DFT results

Within HSE06, the point defect Rh_Sn in rutile O2Sn (charge +1, spin 1, about D2h symmetry, nucleus: Rh with 6 O at 1.94 to 1.96 Å, part of the defect and with the most spin) (remark: transition-metal guests' couplings missed their lab check; the orbital term is left out, and may be large) is found to have a principal ¹⁰³Rh hyperfine value (smallest in size) of 17.0 MHz, a principal ¹⁰³Rh hyperfine value (middle in size) of 49.4 MHz, a principal ¹⁰³Rh hyperfine value (largest in size) of 49.7 MHz and a core-polarization part of the isotropic ¹⁰³Rh hyperfine coupling of 12.9 MHz.